crystal & space group & functional & theoretical band gap [eV] \\
\hline
NbTe$_{3}$ & Cmcm, no. 63 & HISS+SOC & 0.0 \\